Computed values

[r²SCAN+rVV10] polar orthorhombic (Pca21) Hf0.5Zr0.5O2 with Mg on 6.25% of the cation sites and compensating vacancies on 3.12% of the O sites, (111) film at +2% biaxial strain, one quasi-random Hf15Zr15Mg2O62 cell (remark: not checked against measurements): εr^S (static, mean) = 26.3, clamped out-of-plane dielectric constant of the film (static) = 26.2, average high-frequency dielectric constant ε∞ = 4.75, low-frequency dielectric constant along [100], the long axis, at constant strain = 21.6, clamped static relative permittivity along b = 27.0, κ along the polar axis c (static, fixed strain) = 30.5